## TiO(C2O4)(OH)2²⁻ ion in water solution, square pyramidal, singlet, ligand bound by 2 carboxyl O; ligand, in any protonation state: oxalate
B3LYP-D4/C-PCM with 12 explicit outer waters results
mean bond length from Ti to the ligand's carboxyl O: 2.096 Å
mean bond length from Ti to oxo: 1.691 Å
mean bond length from Ti to hydroxide: 1.901 Å
number of hydrogen bonds donated to the outer waters: 2
number of hydrogen bonds accepted from the outer waters: 9

## [Ti(C6H4NO2)(OH)3(H2O)] (solvent: water), octahedral, singlet, ligand bound by 1 carboxyl O and 1 ring N; ligand, in any protonation state: picolinate
B3LYP-D4/C-PCM with 12 explicit outer waters results
mean bond length from Ti to the ligand's carboxyl O: 2.034 Å
mean bond length from Ti to the ligand's ring N: 2.273 Å
mean bond length from Ti to hydroxide: 1.845 Å
mean bond length from Ti to water: 2.217 Å
number of hydrogen bonds donated to the outer waters: 5
number of hydrogen bonds accepted from the outer waters: 5